Simulation summary

Aluminum-site germanium neighboring aluminum-site germanium (Ge(Al)–Ge(Al)) in corundum (alumina) (charge -1, spin 1/2, about C1 symmetry, nucleus: O with 3 Al at 1.82 to 1.94 Å and 1 Ge at 2.04 Å, 2.04 Å from the atom with the most spin) was studied in hybrid DFT (HSE06) (remark: this charge is never the stable one), where its a_iso(¹⁷O) equals -162 MHz, its anisotropic ¹⁷O hyperfine coupling constant b (A∥ = a + 2b) equals -25.7 MHz, its ¹⁷O quadrupolar coupling constant C_Q equals 2.21 MHz, its asymmetry of the EFG tensor equals 0.60, its atomic spin population (Voronoi partitioning) equals 0.155 electrons and its local s-channel spin population (PAW-sphere projection) equals 0.018 electrons.

Within r2SCAN on HSE06 geometries, Ca on Hf's site next to N on O's site in monoclinic HfO2 (space group P21/c) (charge +1, spin 1, on the O site with 3 Hf at a mean 2.08 Å, about C1 symmetry, nucleus: O with 3 Hf at 2.07 to 2.12 Å, 2.55 Å from the atom with the most spin) (remark: in a test radical the isotropic part was over 25% off the all-electron value) is found to have an a_iso(¹⁷O) of -10.7 MHz and an anisotropic ¹⁷O hyperfine coupling constant b (A∥ = a + 2b) of -5.92 MHz.

Zirconium-site technetium (Tc(Zr)) in monoclinic zirconia (charge +1, spin 1, about C1 symmetry, nucleus: O with 1 Tc at 1.92 Å and 2 Zr at 2.16 to 2.23 Å, 1.92 Å from the atom with the most spin) was studied in PBEsol on HSE06 geometries, where its a_iso(¹⁷O) equals -3.10 MHz, its anisotropic ¹⁷O hyperfine coupling constant b (A∥ = a + 2b) equals -5.48 MHz, its ¹⁷O quadrupolar coupling constant C_Q equals -3.54 MHz and its atomic spin population (Voronoi partitioning) equals 0.096 electrons.

Within DD-PBE0 on HSE06 geometries, F on O's site next to interstitial H in HfSiO4 (space group I41/amd) (charge +1, spin 1/2, about C1 symmetry, nucleus: O with 1 Si at 1.64 Å and 2 Hf at 2.14 to 2.27 Å, 2.19 Å from the atom with the most spin) (remark: this charge is never the stable one) is found to have an a_iso(¹⁷O) of -24.9 MHz, an anisotropic ¹⁷O hyperfine coupling constant b (A∥ = a + 2b) of -7.70 MHz and an atomic spin population (Voronoi partitioning) of 0.042 electrons.

Magnesium-site lithium neighboring the oxygen vacancy (Li(Mg)–V(O)) in B1 magnesium oxide (charge 0, spin 1/2, about C4v symmetry, nucleus: O with 6 Mg at 2.09 to 2.11 Å, 6.33 Å from the atom with the most spin, mean of 4 alike) was studied in DD-PBE0 on HSE06 geometries, where its a_iso(¹⁷O) equals -1.05 MHz, its anisotropic ¹⁷O hyperfine coupling constant b (A∥ = a + 2b) equals -0.12 MHz, its ¹⁷O quadrupolar coupling constant C_Q equals -0.07 MHz and its atomic spin population (Voronoi partitioning) equals 0.001 electrons.

Oxygen-site fluorine neighboring titanium-site magnesium (F(O)–Mg(Ti)) in antiferrodistortive strontium titanate (charge 0, spin 1/2, on the O site with 4 Sr and 2 Ti at a mean 2.49 Å, about C1 symmetry, nucleus: O with 2 Ti at 1.93 to 2.00 Å and 2 Sr at 2.65 to 2.74 Å, 2.68 Å from the atom with the most spin) was studied in hybrid DFT (HSE06) (remark: this charge is never the stable one; some of the distortion may be the host's own), where its a_iso(¹⁷O) equals -9.11 MHz, its anisotropic ¹⁷O hyperfine coupling constant b (A∥ = a + 2b) equals -10.2 MHz, its ¹⁷O quadrupolar coupling constant C_Q equals -1.62 MHz, its asymmetry of the EFG tensor equals 0.65, its atomic spin population (Voronoi partitioning) equals 0.058 electrons and its local s-channel spin population (PAW-sphere projection) equals 0.002 electrons.

Zirconium-site lanthanum neighboring zirconium-site yttrium (La(Zr)–Y(Zr)) in HZO (space group Pc) (polar orthorhombic phase, Hf and Zr in alternate (001) planes, charge -1, spin 1/2, about C1 symmetry, nucleus: O with 1 Hf at 2.06 Å, 1 O at 2.12 Å, 1 Y at 2.23 Å and 1 La at 2.29 Å, with the most spin) was studied in PBEsol on HSE06 geometries (remark: this charge is never the stable one), where its a_iso(¹⁷O) equals -37.2 MHz, its anisotropic ¹⁷O hyperfine coupling constant b (A∥ = a + 2b) equals -71.6 MHz, its ¹⁷O quadrupolar coupling constant C_Q equals -7.32 MHz and its atomic spin population (Voronoi partitioning) equals 0.452 electrons.

Titanium-site gallium neighboring the oxygen vacancy (Ga(Ti)–V(O)) in rutile (titanium dioxide) (charge +2, spin 1/2, about C1 symmetry, nucleus: O with 2 Ti at 1.91 to 2.00 Å and 1 Ga at 1.96 Å, 2.67 Å from the atom with the most spin) was studied in PBEsol on HSE06 geometries, where its a_iso(¹⁷O) equals -1.10 MHz, its anisotropic ¹⁷O hyperfine coupling constant b (A∥ = a + 2b) equals -5.50 MHz, its ¹⁷O quadrupolar coupling constant C_Q equals -2.80 MHz and its atomic spin population (Voronoi partitioning) equals 0.033 electrons.

Gallium-site niobium (Nb(Ga)) in β-gallium oxide (charge +1, spin 1/2, on the Ga site with 6 O at a mean 2.00 Å, about Cs symmetry, nucleus: O with 2 Ga at 1.85 to 1.97 Å and 1 Nb at 2.00 Å, 2.0 Å from the atom with the most spin, mean of 2 alike) was studied in PBEsol on HSE06 geometries, where its a_iso(¹⁷O) equals 3.93 MHz, its anisotropic ¹⁷O hyperfine coupling constant b (A∥ = a + 2b) equals -3.99 MHz, its ¹⁷O quadrupolar coupling constant C_Q equals -3.10 MHz and its atomic spin population (Voronoi partitioning) equals 0.041 electrons.

N on O's site next to Si on Ge's site in rutile GeO2 (space group P42/mnm) (charge 0, spin 1/2, about C2v symmetry, nucleus: O with 3 Ge at 1.87 to 1.92 Å, 2.72 Å from the atom with the most spin, mean of 4 alike) was studied in PBEsol on HSE06 geometries, where its a_iso(¹⁷O) equals -4.52 MHz, its anisotropic ¹⁷O hyperfine coupling constant b (A∥ = a + 2b) equals -3.93 MHz, its ¹⁷O quadrupolar coupling constant C_Q equals 7.53 MHz and its atomic spin population (Voronoi partitioning) equals 0.022 electrons.

Indium-site molybdenum neighboring interstitial oxygen (Mo(In)–Oᵢ) in cubic indium oxide (charge 0, spin 1/2, on the In site with 6 O at a mean 2.19 Å, about C1 symmetry, nucleus: O with 1 Mo at 1.80 Å and 2 In at 2.21 to 2.30 Å, part of the defect, 1.8 Å from the atom with the most spin) was studied in DD-PBE0 on HSE06 geometries, where its a_iso(¹⁷O) equals 3.92 MHz, its anisotropic ¹⁷O hyperfine coupling constant b (A∥ = a + 2b) equals 5.00 MHz, its ¹⁷O quadrupolar coupling constant C_Q equals 3.73 MHz and its atomic spin population (Voronoi partitioning) equals -0.020 electrons.

Zinc-site iridium (Ir(Zn)) in zincite (zinc oxide) (charge +1, spin 1, about Cs symmetry, nucleus: O with 4 Zn at 1.95 to 1.97 Å, 4.97 Å from the atom with the most spin, mean of 2 alike) was studied in PBEsol on HSE06 geometries, where its a_iso(¹⁷O) equals -3.71 MHz, its anisotropic ¹⁷O hyperfine coupling constant b (A∥ = a + 2b) equals -0.68 MHz, its ¹⁷O quadrupolar coupling constant C_Q equals -0.46 MHz and its atomic spin population (Voronoi partitioning) equals 0.009 electrons.

Within r2SCAN on HSE06 geometries, oxygen-site nitrogen neighboring oxygen-site nitrogen (N(O)–N(O)) in cubic yttrium oxide (charge +1, spin 1/2, about C2 symmetry, nucleus: O with 4 Y at 2.23 to 2.34 Å, 4.63 Å from the atom with the most spin, mean of 4 alike) (remark: in a test radical the isotropic part was over 25% off the all-electron value) is found to have an a_iso(¹⁷O) of -2.89 MHz and an anisotropic ¹⁷O hyperfine coupling constant b (A∥ = a + 2b) of -0.86 MHz.